{"formula": "BN2Sb", "sg": "P-4m2, tetragonal", "case": "same cell size and shape as AlBN2", "xc": "GGA-PBEsol", "average nearest-neighbor distance [angstrom]": 1.644, "average nearest-neighbor distance at the 4-coordinate Sb site [angstrom]": 2.046}
{"formula": "Ag2Br2Cl2Hg", "sg": "C2, monoclinic", "case": "+2.25% [001]/[010] shear strain", "xc": "r2SCAN meta-GGA", "average nearest-neighbor distance [angstrom]": 2.577, "minimum first-shell distance around Br [angstrom]": 2.609, "distance from Br to its farthest first-shell neighbor [angstrom]": 2.749}
{"formula": "InO (indium oxide)", "sg": "I4/mmm, tetragonal", "case": "+2% equibiaxial strain in (001), other strain components zero", "xc": "r2SCAN meta-GGA", "average nearest-neighbor distance [angstrom]": 2.224, "minimum first-shell distance around O [angstrom]": 2.224, "distance from O to its farthest first-shell neighbor [angstrom]": 2.224}
{"formula": "LaSF", "sg": "P-6m2", "case": "on the lattice of LaSeF", "xc": "r2SCAN meta-GGA", "average nearest-neighbor distance [angstrom]": 2.683, "average nearest-neighbor distance at the 12-coordinate S site [angstrom]": 3.206}
{"formula": "rhombohedral BaO3Ti", "sg": "R3m, rhombohedral", "case": "+2.4% equibiaxial strain in (0001), other strain components zero", "xc": "r2SCAN meta-GGA", "average nearest-neighbor distance [angstrom]": 2.047, "minimum first-shell distance around Ba [angstrom]": 2.790, "distance from Ba to its farthest first-shell neighbor [angstrom]": 2.963}
{"formula": "CuAu-ordered AlGaN2", "case": "+2.25% [100]/[001] shear strain", "xc": "r2SCAN meta-GGA", "average nearest-neighbor distance [angstrom]": 1.900, "minimum first-shell distance around Ga [angstrom]": 1.942, "distance from Ga to its farthest first-shell neighbor [angstrom]": 1.961}
{"formula": "BaNiF6 (barium nickel fluoride)", "sg": "R-3m, rhombohedral", "case": "+2% strain along the [1-100] axis, no transverse cell relaxation", "xc": "r2SCAN meta-GGA", "average nearest-neighbor distance [angstrom]": 1.908, "minimum first-shell distance around F [angstrom]": 1.779, "distance from F to its farthest first-shell neighbor [angstrom]": 1.779}
{"formula": "Ni2GaSb (nickel gallium antimonide)", "sg": "P-6m2, hexagonal", "case": "same cell size and shape as Ni2SnSb", "xc": "r2SCAN meta-GGA", "average nearest-neighbor distance [angstrom]": 2.537, "average nearest-neighbor distance at the 6-coordinate Ga site [angstrom]": 2.588}
{"formula": "C4CdHgN4S4", "sg": "I-4, tetragonal", "case": "same cell size and shape as HgZnC4N4S4", "xc": "r2SCAN meta-GGA", "average nearest-neighbor distance [angstrom]": 1.472, "average nearest-neighbor distance at the 4-coordinate Cd site [angstrom]": 2.162}
{"formula": "intermetallic WPd2", "sg": "Immm, orthorhombic", "case": "+3% equibiaxial strain in (001), other strain components zero", "xc": "r2SCAN meta-GGA", "average nearest-neighbor distance [angstrom]": 2.728, "minimum first-shell distance around Pd [angstrom]": 2.721, "distance from Pd to its farthest first-shell neighbor [angstrom]": 2.835}
{"formula": "BrClN", "sg": "P-1, triclinic", "case": "+2.4% equibiaxial strain in (100), other strain components zero", "xc": "HSE06+D3", "average nearest-neighbor distance [angstrom]": 1.951, "minimum first-shell distance around Cl [angstrom]": 2.375, "distance from Cl to its farthest first-shell neighbor [angstrom]": 2.375}
{"formula": "HfSn3S8", "sg": "R-3m", "case": "on the lattice of TiSn3S8", "xc": "r2SCAN meta-GGA", "average nearest-neighbor distance [angstrom]": 2.558, "average nearest-neighbor distance at the 6-coordinate Hf site [angstrom]": 2.550}
{"formula": "Se2TaTe2Zr", "sg": "P3m1, trigonal", "case": "same cell size and shape as ZrPtSe2Te2", "xc": "r2SCAN+rVV10", "average nearest-neighbor distance [angstrom]": 2.724, "average nearest-neighbor distance at the 6-coordinate Ta site [angstrom]": 2.733}
{"formula": "HfNbC", "sg": "R3m", "case": "on the lattice of TiNbC", "xc": "GGA-PBEsol", "average nearest-neighbor distance [angstrom]": 2.142, "average nearest-neighbor distance at the 3-coordinate Hf site [angstrom]": 2.190}
{"formula": "intermetallic TiCo3Ga4", "sg": "P4/mmm, tetragonal", "case": "same cell size and shape as MnCo3Ga4", "xc": "r2SCAN meta-GGA", "remark": "doubtful: a control may not isolate what it is meant to, or may not be quite as described", "average nearest-neighbor distance [angstrom]": 2.481, "average nearest-neighbor distance at the 14-coordinate Ti site [angstrom]": 2.814}
{"formula": "In3GaP4 (indium gallium phosphide)", "sg": "Amm2, orthorhombic", "case": "same cell size and shape as In3GaAs4", "xc": "r2SCAN meta-GGA", "average nearest-neighbor distance [angstrom]": 2.548, "average nearest-neighbor distance at the 4-coordinate P site [angstrom]": 2.600}